Calculated properties

Q: What does r²SCAN+rVV10 give for Cu2CrSe4 [P-42m] (orbitals: Cr Cu Se)?
A: The share of Se p at the top of a free layer's filled states is 71 %, the share of Cr s at the bottom of a free layer's empty states is 0.00 %, the share of Cr d at the bottom of a free layer's empty states is 70 %, the share of Cu s at the bottom of a free layer's empty states is 3 %, the share of Cu d at the bottom of a free layer's empty states is 12 % and the share of Se s at the bottom of a free layer's empty states is 0.00 %.